Simulation summary

Compound	Symmetry	System	Functional	Remark	Result
Nb2CSi	R-3m	-	PBEsol	-	lowest optical phonon at the zone centre (negative if imaginary) 162.1 cm⁻¹
Sc$_2$PbB$_2$O$_7$	#155	uniaxial [0001] strain of +1%	PET-OMAD-S (machine-learned potential)	-	energy relative to the unstrained cell 0.337 meV/atom; uniaxial stress, positive in tension 0.624 GPa
ordered Sn$_{0.5}$Si$_{0.5}$O$_2$	#65	uniaxial [100] strain of -1%	LDA	-	calculated smallest direct gap 2.490 eV
Ag$_6$SiMoO$_8$	#146	biaxial ε$_∥$ = +0.75%, (10-10) plane	PBE	-	energy relative to the unstrained cell 0.243 meV/atom; mean in-plane stress, positive in tension 0.408 GPa
ordered W$_{0.5}$Mo$_{0.5}$S$_3$	#99	-	r2SCAN	-	formation energy -0.1 eV per atom
Ni$_3$O$_4$ spinel	-	-	PET-OMat-S (machine-learned potential)	without LO-TO splitting	highest zone-center phonon frequency 564 cm⁻¹
ordered Ge$_{1.5}$Si$_{1.5}$N$_4$	#146	biaxial ε$_∥$ = -3.6%, (0001) plane	PBEsol	-	lattice constant a 9.070 Å; lattice constant c 5.895 Å; density 4.913 g/cm³; mean distance to the nearest neighbour 1.744 Å; shortest distance from N to its first shell of neighbours 1.718 Å; longest distance from N to its first shell of neighbours 1.846 Å
In$_3$BAs$_4$	#6	+4.5% [010] uniaxial strain, lateral dimensions fixed	RPBE	-	calculated band gap 0.0 eV